PBE predicts that Li2Pd4BiAsO8 (P4mm) has a hole conductivity effective mass (directional harmonic mean) of 0.986 mₑ and an enthalpy of mixing ΔH_mix from the P4/nmm end members LiPd2BiO4 and LiPd2AsO4 of -1.392 meV/atom.